Calculated properties

| Compound | Space group | Theory | net magnetization [μB/atom] |
|---|---|---|---|
| Pd$_2$AuBr$_6$ | C2/m | r²SCAN+rVV10 | 0.00 |
| Tl3Sc3US8 | R-3m | r²SCAN+rVV10 | 0.00 |
| La$_2$MnGe$_3$ | Fmmm | r²SCAN | 0.00 |
| BeNiGe$_2$O$_6$ | C2/c | r²SCAN+U | 0.00 |
| Tl$_2$USnSe$_4$ | P2/m | r²SCAN+rVV10 | 0.25 |
| thallium(I) hexachloroosmate(IV) (Tl$_2$OsCl$_6$) | I4/mmm | r²SCAN+rVV10 | 0.00 |
| Sc$_2$Se | P6$_3$/mmc | r²SCAN | 0.49 |
| EuGa$_2$(SeO$_3$)$_4$ | P2/m | r²SCAN | 0.37 |
| Na3Ca2USe6 | C2/m | r²SCAN+rVV10 | 0.00 |
| Cu$_5$MoCl$_{12}$ | C2/m | r²SCAN+U+rVV10 | 0.00 |
| CeGdSi$_2$Br$_2$ | P3m1 | r²SCAN+rVV10 | 0.99 |
| CuI2Br4 | P1 | r²SCAN+rVV10 | 0.00 |